Calculated properties

Formula & Space group & expt. & Theory & Result \\
\hline
ZrFe$_4$Al$_8$ & No. 139 & - & DFT-r2SCAN & magnetisation 0.40 T; spin polarisation at Fermi level -8 % \\
PuAm$_6$O$_{12}$ & No. 148 & - & r²SCAN+U & magnetisation 1.23 T; spin polarisation at Fermi level 100 % \\
Ni$_7$CuZn$_4$ & No. 2 & - & DFT-r2SCAN & magnetisation 0.12 T; spin polarisation at Fermi level -31 % \\
CsCeP$_4$O$_{12}$ & No. 4 & - & r²SCAN+U & magnetisation 0.040 T \\
BaCd$_2$CoF$_8$ & No. 10 & - & r²SCAN+U & magnetisation 0.19 T \\
Ba$_2$CoRhO$_6$ & No. 139 & - & r²SCAN+U & magnetisation 0.54 T; spin polarisation at Fermi level -100 % \\
NaAgRhF$_6$ & No. 102 & - & DFT-r2SCAN & magnetisation 0.092 T; spin polarisation at Fermi level -100 % \\
C10H10CoN4O4 & P21/c & - & r²SCAN+rVV10 & magnetisation 0.14 T \\
nickel antimonide sulfide & No. 31 & - & DFT-r2SCAN & magnetisation 0.10 T; spin polarisation at Fermi level -22 % \\
GdNi & No. 63 & saturation moment per atom 3.7 μB (bulk magnetization) & DFT-r2SCAN & magnetisation 2.13 T; spin polarisation at Fermi level 12 % \\
Sr$_3$Ca$_2$Mg$_4$ & No. 164 & - & DFT-r2SCAN & magnetisation 0.018 T; spin polarisation at Fermi level 10 % \\
YPu3N4 & Cmmm & - & DFT-r2SCAN & magnetisation 1.42 T; spin polarisation at Fermi level 71 % \\
NbCrPt$_2$ & No. 123 & - & DFT-r2SCAN & magnetisation 0.39 T; spin polarisation at Fermi level -5 % \\
GdFe$_2$Si$_2$ & No. 139 & - & DFT-r2SCAN & magnetisation 1.79 T; spin polarisation at Fermi level 22 % \\
Fe2Co & C2/m & Fe2Co (phase not stated): saturation magnetisation 2.43 T (298 K, saturation induction, approximate composition) & DFT-r2SCAN & magnetisation 2.48 T; spin polarisation at Fermi level -27 % \\
La$_2$Y & No. 164 & - & DFT-r2SCAN & magnetisation 0.088 T; spin polarisation at Fermi level 17 % \\